DFT results

crystal & system & functional & remark & O 1s binding energy shift without final-state effects, relative to the O average in the defect-free film [eV] & O 1s binding energy shift without final-state effects, relative to the same atom in the absence of the defect [eV] \\
\hline
amorphous InGaZnO4 (cooled at 270 K/ps) & O atom (bonded to 1 In, 1 Ga and 2 Zn; 3.22 Å from the defect) at interstitial H (charge +1; as a hydroxyl; nearest metals Zn at 2.4 Å, Zn at 2.5 Å, Zn at 2.6 Å, Ga at 2.6 Å and In at 2.6 Å) & r²SCAN & not checked against measurements; a learned potential made the glass; without the cell's charged background, about 0.2 eV higher per unit of positive charge; with the core hole its sign may differ & -0.05 & 0.01 \\